r2SCAN+rVV10 gives a free-standing (001) film of 2 cation layers cut from non-polar orthorhombic (Pbcn) HfO2 (indexed on a 4.9 × 5.7 × 5.2 Å cell, bare) (remark: not checked against measurements) a relative energy of the parent bulk polymorph, referenced to bulk monoclinic P21/c of 120.4 meV per cation.
r2SCAN on r2SCAN+rVV10 geometries gives a Pca2_1 Hf0.5Zr0.5O2 (111) slab in vacuum (5 cation layers) (polar axis c, Hf and Zr in alternate planes, with 1 × (O replaced by 2 Cl) on each face per 45 Å² cell) (remark: not checked against measurements) a relative energy of the parent bulk polymorph, referenced to bulk monoclinic P21/c of 54.6 meV per cation.